Calculated properties

## Rh2ZnO5 [Pmn21]
DFT (r2SCAN) results
volume: 11 Å^3/atom

## AlPtTiLi(221) surface [F-43m]
DFT (r2SCAN) results
remark: may be polar
surface formation energy: 1.9 J m-2

## ZnFe4GaO8 [R3m]
r2SCAN+U results
crystallographic density Dx: 5.40 g/cm3
E_hull (compound itself excluded from the hull): 35 meV per atom

## MoZrO4 [P21/c]
DFT (r2SCAN) results
volume: 11 Å^3/atom

## Co2As2O7 [P1]
r2SCAN+U results
calculated smallest direct gap: 2.68 eV

## Ti2WO7 [P21/c], no spin
r2SCAN+rVV10 results
formation energy per atom: -2.9 eV/atom

## VNbF6 [P-1]
r2SCAN+U results
calculated VBM–CBM gap: 0.5 eV

## ordered ScSb0.5As0.5 [P63/mmc]
DFT (r2SCAN) results
magnetization M: 0.0 Bohr magnetons per atom

## LiGaSe2 [Pna21]
hybrid DFT (HSE06) results
calculated VBM–CBM gap: 3.2 eV
experimental value: band gap = 3.34 eV (single crystal, 298 K)

## NbLaSrO5 [P21/c], spin-restricted
DFT (r2SCAN) results
calculated smallest direct gap: 3.77 eV

## ScFe15O24 [R-3]
r2SCAN+U results
crystallographic density Dx: 4.98 g/cm3
E_hull (compound itself excluded from the hull): 43 meV per atom

## MgC [R-3m]
r2SCAN+rVV10 results
volume: 16 Å^3/atom

## Au3Mn2Si [P4/nmm]
DFT (r2SCAN) results
remark: the magnetic order is undecided
magnetization M: 0.0 Bohr magnetons per atom

## LaPO4 [I41/a], spin-restricted
r2SCAN+rVV10 results
crystallographic density Dx: 5.28 g/cm3
E_coh: 6.49 eV/atom
experimental value: LaPO4 (monazite, P21/c): density = 5.08 g/cm³ (calculated from cell)

## TiBiO3 [Pnma]
r2SCAN+U+rVV10 results
volume: 12 Å^3/atom

## D019 SnFe3 [P63/mmc], double counting: fixed, bands: pbesol, kelvin: 600
PBEsol+DMFT at 600 K with a fixed double counting, paramagnetic results
DMFT bandgap Eg in the PM phase: 0.0 eV
correlation-induced mass enhancement calculated with DMFT: 5.05
DMFT electronic specific heat coefficient per formula unit: 180.0 mJ/(mol K²)
largest screened local moment along one axis from paramagnetic DMFT: 1.87 μB
maximum DMFT instantaneous local moment √⟨m_z²⟩: 2.37 μB